1. rhombohedral Li2Lu2Pd2SiGe [R3m]: hybrid DFT (HSE06) mean electron effective mass 0.32 electron masses
2. monoclinic Sr5CaO6 [C2/m]: DFT (PBEsol) formation energy -2.86 eV per atom